Formula; Case; Theory; Remark; Transition-state energy relative to the separately adsorbed reactants [eV]
reaction Rh(acac)3* + O* → Rh(acac)2* + CH3C(O)2CHC(CH3)O* on Rh(111) precovered with 5.1 O per nm²; 1.57 nm² cell, acac: acetylacetonate; RPBE//rev-vdW-DF2; "the barrier may be too low, as DFT didn't follow the whole path; DFT didn't follow the whole path"; 1.59
H2(a) + F(a) → HF(a) + H(a) on Ir(211); -; r²SCAN+rVV10//rev-vdW-DF2; "the same calculation in rev-vdW-DF2 missed its lab check; the program warned about an electronic state; the path may rise further; only an estimate, as no saddle converged"; 0.11
the reaction CH2CCH* + O* → CH2CC* + OH* on Mo(111); -; rev-vdW-DF2; this method missed its lab check; 1.35
elementary step CH2ICHO* + O* → CH2ICO* + OH* on Ru(0001); -; RPBE//rev-vdW-DF2; "only an estimate, as no saddle converged; a reactant or product has no intact minimum"; 0.97
reaction HI* + O* → OH* + I* on Al-terminated γ-TiAl(110); -; optB88-vdW//rev-vdW-DF2; the same calculation in rev-vdW-DF2 missed its lab check; 0.14
elementary step CH3NC(CH3)NCHO* + O* → CH3NC(CH3)NCO* + OH* on Cu(111); -; RPBE//rev-vdW-DF2; -; 1.53
reaction of adsorbed TaBr with adsorbed H to give adsorbed Ta and adsorbed HBr on the Al-terminated (110) surface of Al3Ta; -; r²SCAN+rVV10//rev-vdW-DF2; "the same calculation in rev-vdW-DF2 missed its lab check; a lower minimum lies just before the saddle; the top lies below the separated reactants or products"; 2.33
reaction H2O* + O* → 2 OH* on N-terminated ε-TaN(10-11); -; optB88-vdW//rev-vdW-DF2; the same calculation in rev-vdW-DF2 missed its lab check; 0.41
elementary step CHC* + O* → C2* + OH* on Ni(111); -; optB88-vdW//rev-vdW-DF2; the same calculation in rev-vdW-DF2 missed its lab check; 1.62
reaction of adsorbed WCl6 with adsorbed AlH2 to form adsorbed WCl5 and AlH2Cl on W(110); -; RPBE//rev-vdW-DF2; only an estimate, as no saddle converged; 0.34